First-principles data

compound	space group	method	result
La₂ScAg₃	P4/mmm, tetragonal	DFT-r2SCAN	interband ε2 (3 eV) 7.7; interband ε2 (5 eV) 5.2
MgAl₁₁	P6/mmm, hexagonal	DFT-r2SCAN	interband ε2 (0.5 eV) 240; interband ε2 (0.75 eV) 133; interband ε2 (1 eV) 95; interband ε2 (1.25 eV) 50; interband ε2 (1.5 eV) 32; interband ε2 (2 eV) 17